Compound & System & Method & Remark & Thermodynamically stable charge state with E$_{F}$ at the valence band maximum of amorphous In$_{2}$O$_{3}$ [e] & Stable defect charge for the Fermi level at the bottom of the conduction band of amorphous In$_{2}$O$_{3}$ [e] \\
\hline
an In vacancy near the interface of amorphous HfO2 on amorphous In2O3 & 3.0 Å into the amorphous In2O3 from interface 1 & TASK & one site in one model; shallow levels aren't counted; includes a wider rearrangement of the stack; a broken-symmetry spin state & 2 & -3 \\